gas-phase ion-pair formation e⁻ + IO → O⁻ + I⁺ + e⁻ by r2SCAN-D4//ωB97X-D3(BJ) (remark: not checked against measurements) -> thermochemical threshold energy at 0 K 11.38 eV
the reaction CH3CH2NHCH3* → CH3CHNHCH3* + H* on Ru(0001) by r2SCAN+rVV10//rev-vdW-DF2 (remark: not checked against measurements) -> reaction energy (each species adsorbed separately) -0.42 eV
gas-phase dissociation Pt(acac)2⁺ → Pt(acac)⁺ + acac, acac: acetylacetonato by ωB97M-V//ωB97X-D3(BJ) (remark: not checked against measurements) -> dissociation energy at 0 K 4.33 eV
[Ga(C2H3N3)(H2O)5]³⁺(aq) ⇌ [Ga(C2H3N3)(OH)(H2O)4]²⁺(aq) + H⁺(aq), ligand, in any protonation state: 1,2,4-triazole by PBE0-D3(BJ)/SMD//B3LYP-D4 with no outer waters and a literature proton hydration energy (remark: the same calculation in ωB97M-V/SMD missed its lab check; the method's mean absolute error on like measurements is 4.1 log units) -> pKa at 25 °C -1.6